DFT results

amorphous oxide of Ga and Zn in the atomic ratio 1:1, O atom (bonded to 2 Ga and 2 Zn; 3.06 Å from the defect) at an O vacancy (charge +2; the missing O was bonded to 2 Ga and 1 Zn; nearest metals Zn at 1.5 Å, Ga at 2.1 Å, Ga at 2.9 Å, Zn at 3.1 Å and Ga at 3.3 Å) / r2SCAN (remark: such values missed their lab check; a learned potential made the glass; includes a lasting rearrangement of the glass) / electric quadrupole coupling constant C_Q of the O-17 nucleus: 2.14 MHz / electric field gradient asymmetry parameter: 0.65
amorphous indium gallium zinc oxide with an atomic ratio of In:Ga:Zn = 1:4:1, O atom (bonded to 3 Ga; 3.91 Å from the defect) at interstitial H (charge +1; as a hydroxyl; nearest metals Ga at 2.4 Å, Ga at 2.4 Å, Zn at 2.4 Å, Ga at 2.8 Å and Zn at 3.1 Å) / r2SCAN (remark: such values missed their lab check; a learned potential made the glass) / electric quadrupole coupling constant C_Q of the O-17 nucleus: 4.43 MHz / electric field gradient asymmetry parameter: 0.63
amorphous In-Ga-Zn oxide (In:Ga:Zn = 2:3:1), O atom (bonded to 2 In, 1 Ga and 1 Zn; 3.67 Å from the defect) at interstitial H (charge +1; as a hydroxyl; nearest metals Ga at 2.4 Å, Ga at 2.6 Å, In at 2.7 Å, Ga at 2.8 Å and Ga at 3.0 Å) / r2SCAN (remark: such values missed their lab check; a learned potential made the glass) / electric quadrupole coupling constant C_Q of the O-17 nucleus: -2.05 MHz / electric field gradient asymmetry parameter: 0.39
amorphous oxide of Ga and Zn in the atomic ratio 5:1, O atom (bonded to 3 Ga; 3.45 Å from the defect) at an O vacancy (charge +2; the missing O was bonded to 4 Ga; nearest metals Ga at 2.0 Å, Ga at 2.1 Å, Ga at 2.3 Å, Ga at 2.4 Å and Ga at 3.6 Å) / LAK on r2SCAN geometries (remark: such values missed their lab check; a learned potential made the glass) / electric quadrupole coupling constant C_Q of the O-17 nucleus: 5.11 MHz
amorphous oxide of Ga and Zn in the atomic ratio 2:1, O atom (neighbours Ga at 1.83 Å (which has 4 O), Ga at 1.87 Å (4 O), Zn at 1.97 Å (4 O); 2.84 Å from the defect) at an O vacancy holding one H (charge +1; as H on metal; the missing O was bonded to 3 Ga; nearest metals Ga at 1.8 Å, Ga at 1.9 Å, Ga at 2.9 Å, Ga at 3.5 Å and Zn at 3.5 Å) / r2SCAN (remark: such values missed their lab check; a learned potential made the glass; the sign means little, as η is near 1) / electric quadrupole coupling constant C_Q of the O-17 nucleus: 5.68 MHz / electric field gradient asymmetry parameter: 0.94
amorphous oxide of In and Zn in the atomic ratio 2:1, O atom (bonded to 3 In; 3.77 Å from the defect) at interstitial H (charge -1; as H on metal; nearest metals In at 1.8 Å, In at 1.8 Å, In at 3.2 Å, In at 3.5 Å and In at 3.6 Å) / r2SCAN (remark: such values missed their lab check; a learned potential made the glass; usually not the lowest form at this charge; includes a lasting rearrangement of the glass) / electric quadrupole coupling constant C_Q of the O-17 nucleus: 3.36 MHz / electric field gradient asymmetry parameter: 0.42
Ga2O3 with an amorphous structure, O atom (bonded to 3 Ga; 2.66 Å from the defect) at an O vacancy holding one H (charge -1; as H on metal; the missing O was bonded to 3 Ga; nearest metals Ga at 1.9 Å, Ga at 2.0 Å, Ga at 2.2 Å, Ga at 3.0 Å and Ga at 3.2 Å) / r2SCAN (remark: such values missed their lab check; a learned potential made the glass; metals trap two of the electrons) / electric quadrupole coupling constant C_Q of the O-17 nucleus: 6.36 MHz / electric field gradient asymmetry parameter: 0.20